DFT results

When the Ga vacancy-H complex in the near-interface region of Al₂O₃ on (0001) GaN (at a depth of 0.8 Å in GaN, measured from interface 1 between its Ga face (0001) and Al₂O₃) is calculated with HSE (remark: one site in one model; shallow levels aren't counted; includes a wider rearrangement of the stack), the equilibrium trap charge state with the Fermi level at E_v of GaN is 4 e and the q (E_F at GaN CBM) is -2 e.